Relaxed structures from a DFT study of a Si vacancy near the interface of nitrided SiO2 on the polar faces of 4H-SiC

They can include metastable forms and reference structures, such as a clean host or a free molecule. Learned potentials proposed many of the starting structures, and made any amorphous part.

A periodic cell (C166H6N26O124Si243, charge -3, net moment 1 μB), relaxed in HSE06:
565
Lattice="10.6704 11.089 0 -11.524 11.089 0 -0.4669 -0.38 26.8402" pbc="T T T"
C -3.532 11.788 0.559
C 7.566 11.789 0.556
C 3.291 7.293 0.71
C 0.207 7.945 0.696
C 1.607 13.149 0.732
C -9.491 13.151 0.728
C 2.864 18.38 0.705
C -0.22 19.033 0.695
C -0.965 2.94 0.818
C -4.76 6.518 0.767
C -1.392 14.027 0.821
C -5.187 17.608 0.769
C 1.217 5.061 0.881
N -2.72 8.786 0.909
N 8.375 8.785 0.907
N -5.688 9.564 0.889
N 5.407 9.566 0.893
N -0.55 10.969 0.92
N 10.546 10.969 0.913
N -6.514 12.466 0.942
N 4.581 12.465 0.947
C 0.789 16.147 0.883
N -1.847 5.825 1.025
N -8.644 10.248 0.956
N 2.452 10.249 0.964
N -4.426 14.698 0.99
N 6.67 14.697 0.989
N -7.327 15.375 0.992
N 3.769 15.372 0.995
N -2.275 16.913 1.026
Si -6.069 7.854 1.313
Si 5.028 7.855 1.316
Si -1.049 9.286 1.322
Si -3.992 10.005 1.282
Si 7.106 10.006 1.283
Si -1.792 12.221 1.334
Si 9.307 12.221 1.332
Si -1.477 20.376 1.32
Si 0.768 3.334 1.447
Si 2.948 5.518 1.449
Si -3.049 7.076 1.427
Si 1.994 8.55 1.356
Si -6.956 10.757 1.388
Si 4.142 10.758 1.393
Si -9.944 11.412 1.38
Si 1.153 11.412 1.386
Si -4.84 12.992 1.373
Si 6.257 12.991 1.373
Si -7.76 13.679 1.388
Si 3.337 13.678 1.391
Si 0.341 14.422 1.449
Si 2.52 16.606 1.448
Si -3.477 18.166 1.428
Si 1.567 19.639 1.351
Si -2.321 4.137 1.456
Si -0.159 6.25 1.488
Si -2.748 15.226 1.458
Si -5.68 15.868 1.459
Si 5.417 15.866 1.46
Si -0.587 17.339 1.489
C -6.104 7.774 3.216
C 4.994 7.774 3.219
C 1.993 8.497 3.245
C -0.97 9.238 3.225
C -3.967 10.03 3.2
C 7.13 10.03 3.2
C -1.839 12.222 3.229
C 9.257 12.223 3.223
C 1.566 19.585 3.238
C -1.398 20.327 3.219
C 0.748 3.335 3.302
C -2.266 4.089 3.311
C 2.884 5.566 3.307
C -0.119 6.29 3.33
C -3.119 7.058 3.294
C -6.953 10.733 3.262
C 4.143 10.733 3.27
C -9.944 11.468 3.256
C 1.153 11.468 3.267
C -4.81 12.945 3.252
C 6.285 12.945 3.255
C -7.808 13.681 3.269
C 3.287 13.68 3.277
C 0.321 14.422 3.308
C -2.692 15.177 3.316
C -5.667 15.921 3.315
C 5.43 15.919 3.317
C 2.457 16.654 3.308
C -0.546 17.376 3.331
C -3.546 18.146 3.292
Si 0.302 1.605 3.9
Si 2.455 3.83 3.93
Si -0.55 4.562 3.937
Si -3.54 5.329 3.941
Si 4.583 6.063 3.928
Si 1.592 6.785 3.929
Si -1.408 7.538 3.924
Si -4.399 8.299 3.881
Si 6.7 8.3 3.883
Si -7.389 9.007 3.883
Si 3.71 9.006 3.887
Si 0.723 9.738 3.892
Si -2.26 10.486 3.865
Si 8.84 10.487 3.865
Si -5.247 11.231 3.896
Si 5.853 11.23 3.9
Si -8.237 11.959 3.907
Si 2.862 11.959 3.912
Si -0.126 12.694 3.903
Si -3.117 13.442 3.908
Si 7.982 13.443 3.906
Si -6.094 14.18 3.912
Si 5.003 14.179 3.917
Si 2.028 14.92 3.932
Si -0.977 15.651 3.941
Si -3.968 16.42 3.942
Si 4.156 17.154 3.926
Si 1.163 17.877 3.925
Si -1.835 18.628 3.922
Si 0.296 20.829 3.889
C 0.3 1.608 5.773
C 2.449 3.834 5.798
C -0.552 4.573 5.8
C -3.542 5.327 5.811
C 4.58 6.063 5.805
C 1.588 6.789 5.809
C -1.41 7.538 5.801
C -4.405 8.285 5.78
C 6.695 8.284 5.781
C -7.388 9.006 5.779
C 3.711 9.004 5.784
C 0.727 9.735 5.781
C -2.262 10.48 5.762
C 8.837 10.48 5.757
C -5.247 11.229 5.785
C 5.851 11.227 5.792
C -8.234 11.963 5.782
C 2.864 11.962 5.797
C -0.126 12.695 5.786
C -3.111 13.44 5.792
C 7.983 13.443 5.784
C -6.084 14.185 5.784
C 5.006 14.184 5.797
C 2.021 14.925 5.806
C -0.976 15.658 5.811
C -3.968 16.415 5.813
C 4.152 17.155 5.804
C 1.159 17.879 5.802
C -1.838 18.624 5.794
C 0.299 20.826 5.769
Si 0.732 3.334 6.416
Si -2.262 4.083 6.419
Si 2.876 5.555 6.436
Si -0.128 6.3 6.425
Si -3.121 7.051 6.431
Si -6.108 7.79 6.435
Si 4.997 7.782 6.434
Si 2.009 8.509 6.435
Si -0.981 9.257 6.422
Si -3.973 10.001 6.42
Si 7.137 10 6.426
Si -6.959 10.735 6.423
Si 4.145 10.728 6.426
Si -9.944 11.462 6.418
Si 1.156 11.458 6.408
Si -1.836 12.199 6.404
Si 9.267 12.202 6.407
Si 6.285 12.949 6.431
Si -4.82 12.95 6.43
Si -7.788 13.686 6.415
Si 3.303 13.691 6.422
Si 0.309 14.425 6.419
Si -2.693 15.175 6.419
Si -5.673 15.91 6.44
Si 5.425 15.915 6.434
Si 2.447 16.657 6.429
Si -0.557 17.396 6.423
Si -3.543 18.141 6.436
Si 1.574 19.605 6.433
Si -1.403 20.346 6.425
C -1.408 1.112 8.256
C 0.725 3.342 8.263
C -2.272 4.092 8.28
C -5.252 4.825 8.314
C 2.877 5.554 8.305
C -0.134 6.309 8.291
C -3.12 7.049 8.315
C -6.111 7.784 8.319
C 4.993 7.777 8.316
C -9.098 8.512 8.309
C 2.007 8.509 8.323
C -0.979 9.262 8.307
C -3.975 9.997 8.306
C 7.134 9.997 8.31
C -6.957 10.733 8.3
C 4.142 10.727 8.314
C -9.945 11.463 8.27
C 1.159 11.452 8.281
C -1.834 12.193 8.275
C -4.817 12.952 8.311
C 6.281 12.952 8.31
C -7.77 13.689 8.258
C 3.307 13.694 8.292
C 0.31 14.425 8.292
C -2.698 15.179 8.282
C -5.679 15.909 8.318
C 2.45 16.656 8.299
C -0.561 17.398 8.291
C -3.543 18.137 8.317
C -1.401 20.341 8.288
Si -0.992 2.831 8.871
Si -3.962 3.593 8.941
Si 1.16 5.075 8.912
Si -1.829 5.803 8.937
Si -2.69 8.776 8.944
Si -0.543 10.984 8.936
Si -3.542 11.721 8.94
Si -6.54 12.458 8.949
Si 4.576 12.457 8.944
Si -9.478 13.186 8.907
Si 1.609 13.168 8.888
Si -1.434 13.929 8.867
Si -4.398 14.682 8.944
Si 0.735 16.19 8.894
Si -2.258 16.898 8.94
Si -4.831 6.553 8.951
Si -7.823 7.294 8.971
Si 3.288 7.269 8.966
Si 0.291 8.017 8.955
Si -5.692 9.509 8.963
Si 5.431 9.495 8.956
Si 2.434 10.232 8.958
Si -8.683 10.253 8.953
Si -11.645 10.981 8.983
Si 7.581 11.723 8.955
Si -7.389 15.392 8.976
Si 3.716 15.421 8.953
Si -5.249 17.632 8.955
Si -0.139 19.124 8.96
Si -3.093 19.868 8.965
C 2.11 2.233 10.648
C -1.007 2.837 10.709
C 1.615 13.157 10.743
C -1.44 13.925 10.71
C 0.735 16.195 10.749
C -3.962 3.604 10.828
C 1.147 5.125 10.763
C -1.832 5.807 10.83
C -4.83 6.553 10.841
C -2.683 8.784 10.832
C 5.415 9.485 10.848
C -8.541 10.095 10.787
C 10.416 10.934 10.759
C -0.536 10.997 10.834
C -3.535 11.727 10.832
C 7.543 11.741 10.838
C -6.53 12.463 10.841
C 4.555 12.459 10.832
C -4.383 14.687 10.833
C -2.255 16.885 10.835
C -5.248 17.632 10.844
C -3.12 19.84 10.849
C -7.829 7.265 10.873
C 3.279 7.271 10.863
C 0.276 8.029 10.854
C -5.681 9.497 10.861
C 2.423 10.23 10.863
C -7.352 15.425 10.878
C 3.718 15.417 10.855
C -0.159 19.1 10.863
Si 0.773 3.286 11.14
Si 0.303 14.426 11.137
Si -1.327 1.112 11.421
Si -2.216 4.052 11.428
Si -3.109 7.049 11.431
Si 7.137 10.007 11.449
Si -1.818 12.236 11.428
Si -4.837 12.965 11.444
Si 6.273 12.963 11.435
Si -2.662 15.155 11.435
Si -3.539 18.137 11.442
Si -5.231 4.825 11.473
Si 2.839 5.525 11.486
Si -0.122 6.279 11.482
Si -6.125 7.765 11.495
Si 4.987 7.75 11.49
Si -9.146 8.513 11.512
Si 1.984 8.491 11.48
Si -0.979 9.283 11.466
Si -3.981 10.005 11.457
Si 4.144 10.727 11.456
Si -6.984 10.757 11.497
Si 1.163 11.484 11.495
Si -7.877 13.671 11.467
Si 3.275 13.69 11.456
Si -5.663 15.916 11.482
Si 2.414 16.632 11.489
Si -0.553 17.375 11.487
Si -1.393 20.422 11.472
C 0.736 3.308 12.869
C 0.306 14.417 12.859
C -1.362 1.174 13.33
C -2.195 4.055 13.344
C -3.102 7.063 13.295
C -3.986 10.015 13.343
C 7.113 10.014 13.339
C 4.135 10.713 13.347
C -1.796 12.261 13.322
C -4.841 12.975 13.316
C 6.254 12.979 13.305
C -3.526 18.142 13.31
C -5.195 4.836 13.389
C 2.822 5.507 13.423
C -0.135 6.26 13.428
C -6.136 7.727 13.416
C 4.969 7.723 13.412
C -9.147 8.493 13.401
C 1.965 8.487 13.367
C -0.984 9.313 13.372
C -6.98 10.723 13.395
C -7.848 13.698 13.406
C 3.259 13.703 13.364
C -2.621 15.138 13.351
C -5.619 15.92 13.394
C 2.394 16.589 13.426
C -0.56 17.337 13.441
C -1.409 20.404 13.41
C 1.163 11.507 13.481
Si 0.398 1.805 13.921
Si -2.67 2.352 13.901
Si 2.196 3.732 13.889
Si -0.363 4.371 13.88
Si -3.428 5.328 13.907
Si -1.417 7.58 13.938
Si -7.434 8.991 13.942
Si 3.684 8.981 13.916
Si -2.288 10.553 13.927
Si 8.823 10.567 13.938
Si 5.834 11.253 13.93
C -9.962 11.525 13.949
Si -0.071 12.93 13.878
Si -3.118 13.448 13.915
Si 1.782 14.827 13.873
Si -0.803 15.474 13.883
Si -3.868 16.417 13.92
Si -6.548 5.969 14.043
Si 4.546 5.958 14.043
Si -4.404 8.267 13.959
Si 6.703 8.271 13.961
Si -5.28 11.254 13.954
Si 2.907 11.979 13.991
Si -6.122 14.215 13.985
Si 4.998 14.218 13.974
Si -1.846 18.685 13.959
Si 1.561 6.723 14.065
Si 0.717 9.745 14.05
Si -10.384 9.806 14.135
Si -8.253 11.979 14.106
Si 1.13 17.824 14.079
C 0.713 3.382 15.186
C 0.308 14.382 15.168
H -4.381 8.262 15.44
H 6.707 8.263 15.443
O -2.727 2.205 15.549
O -3.146 5.465 15.527
O 3.48 8.943 15.542
O -3.581 16.512 15.541
O -7.61 8.881 15.572
O -2.489 10.734 15.571
O 8.535 10.742 15.582
O 3.205 12.063 15.619
O -3.082 13.278 15.559
O 4.552 5.678 15.694
N -1.586 7.782 15.659
N -5.156 11.505 15.701
N 5.865 11.506 15.68
O -7.773 12.087 15.709
N 4.935 14.196 15.743
O 4.129 16.77 15.691
N -2.019 18.819 15.686
N 0.731 9.44 15.804
N -6.076 14.217 15.759
N 1.618 6.805 15.855
N 1.203 17.809 15.873
N 0.308 20.405 15.881
Si -3.542 11.841 16.176
Si 7.492 11.857 16.164
H 0.698 3.394 16.275
Si -8.967 8.366 16.295
Si 2.12 8.443 16.265
Si -6.37 12.584 16.313
Si 4.625 12.557 16.271
H 0.292 14.35 16.256
Si -2.117 6.333 16.415
Si -2.531 17.362 16.424
O -0.761 5.462 16.737
Si -0.618 8.781 16.681
Si -6.499 15.587 16.72
Si 4.582 15.585 16.716
O -1.172 16.468 16.701
Si -1.037 19.788 16.729
Si 0.602 6.266 17.164
Si 0.177 17.281 17.176
O -4.976 5.164 17.71
O -2.893 6.794 17.732
O 0.036 7.699 17.719
O -5.421 16.275 17.736
O -8.491 8.311 17.829
O 2.577 8.459 17.799
O -1.317 9.692 17.83
O -3.536 11.944 17.764
O 7.481 11.981 17.751
O -7.592 15.01 17.826
O 3.497 15.026 17.837
O -3.275 17.8 17.766
O -0.426 18.679 17.769
O 4.465 12.606 17.893
O -6.486 12.652 17.944
O -1.751 20.714 17.86
Si -4.224 6.343 18.505
Si -4.637 17.433 18.525
O 1.156 5.671 18.601
O 0.721 16.681 18.62
O -5.151 7.656 18.702
O 6 7.693 18.687
Si -7.488 13.667 18.734
Si 3.567 13.676 18.736
O 0.291 0.632 18.809
O -0.148 11.744 18.834
O -8.952 13.01 18.908
O 2.082 13.083 18.959
Si -1.083 10.468 19.215
Si -3.888 11.455 19.246
Si 7.207 11.485 19.243
Si -1.506 21.547 19.206
Si -8.629 8.801 19.335
Si 2.474 8.866 19.334
O -5.054 10.322 19.292
O -9.044 10.36 19.328
O 6.04 10.353 19.309
O 2.079 10.432 19.396
Si -9.777 11.789 19.515
Si 1.294 11.837 19.567
Si -5.567 8.833 19.728
Si 5.55 8.852 19.718
O -2.52 10.822 19.794
O 8.585 10.864 19.764
O -3.647 5.808 19.913
Si 0.686 6.392 20.01
O -7.153 8.776 19.99
O 3.959 8.78 19.954
O -4.099 16.908 19.954
Si 0.247 17.435 20.012
O -0.951 6.222 20.124
O 1.444 7.847 20.081
O -4.117 12.789 20.128
O 6.986 12.821 20.127
O -1.389 17.278 20.135
O 1.007 18.889 20.098
O -6.936 13.895 20.235
O 4.183 13.868 20.215
O -0.37 9.824 20.566
O -0.813 20.912 20.572
Si -2.289 5.518 20.737
Si -2.728 16.583 20.747
O -2.612 14.953 20.829
O -2.172 3.89 20.856
O -4.882 8.465 21.139
O 6.218 8.479 21.134
O -10.062 11.942 21.122
O 0.985 11.974 21.167
Si -3.186 2.709 21.323
Si -3.615 13.773 21.318
O 1.188 5.684 21.389
O 0.747 16.731 21.397
Si -6.405 13.697 21.737
Si 4.696 13.698 21.73
Si -10.875 10.704 21.809
Si 0.212 10.695 21.826
O -4.979 14.455 21.882
O 6.111 14.477 21.875
O -2.534 6.121 22.21
O -3.483 10.409 22.17
O 7.656 10.403 22.16
O -6.093 12.159 22.166
O 5.021 12.167 22.169
O -2.952 17.153 22.235
O -2.474 1.841 22.494
Si -4.489 9.202 22.499
Si 6.638 9.207 22.491
O -2.885 12.915 22.488
O 3.563 14.204 22.75
O -0.546 0.121 22.752
O -9.84 9.941 22.8
O 1.268 9.939 22.797
O -0.996 11.148 22.774
O -7.521 14.207 22.772
Si 1.291 5.784 22.991
Si -2.552 11.417 23.004
Si 8.562 11.434 22.996
Si 0.856 16.859 22.995
O -5.769 9.815 23.26
O 5.365 9.824 23.264
O -3.765 8.145 23.436
O 7.356 8.133 23.412
O 1.843 4.371 23.512
Si -3.364 6.597 23.488
O 2.333 6.921 23.462
Si -6.234 11.327 23.546
Si 4.88 11.33 23.545
O 1.414 15.454 23.534
Si -3.789 17.67 23.491
O 1.899 18.002 23.455
O -4.691 5.694 23.687
O -5.128 16.785 23.69
O -0.092 6.109 23.751
O -0.524 17.191 23.756
O -7.79 11.304 23.892
O 3.321 11.297 23.88
Si 3.186 3.668 24.037
Si 2.763 14.748 24.032
Si -9.064 10.367 24.161
Si 2.044 10.369 24.159
O -2.898 11.103 24.571
O 8.209 11.115 24.561
O -6.521 7.312 24.657
O 4.581 7.324 24.671
O 4.186 4.696 24.781
Si -5.806 5.866 24.834
Si 5.286 5.872 24.84
O -2.449 6.537 24.797
Si -8.114 7.521 24.79
Si 2.987 7.528 24.798
O -5.37 11.954 24.784
O 5.731 11.961 24.788
O 3.776 15.767 24.772
O -2.884 17.619 24.809
O -8.545 9.053 24.916
O 2.557 9.059 24.924
Si -0.968 6.049 25.111
O -10.009 11.236 25.131
O 1.097 11.237 25.126
O -8.884 13.639 25.068
O 2.225 13.629 25.068
Si -1.4 17.133 25.115
O -0.046 2.174 25.229
O -0.469 13.259 25.234
O -2.813 2.365 25.364
O -3.239 13.446 25.364
O -1.12 4.472 25.483
Si -3.913 11.949 25.528
Si 7.191 11.953 25.525
O -1.549 15.555 25.486
Si 1.429 1.663 25.698
Si 1.008 12.751 25.7
Si -1.356 2.914 25.848
Si -1.783 13.997 25.85
O 2.55 6.724 26.142
O -0.297 7.144 26.139
O 2.127 17.806 26.137
O -0.724 18.226 26.14
O -5 5.89 26.222
O -5.427 16.978 26.224
H 0.791 4.688 26.633
H 0.363 15.772 26.634
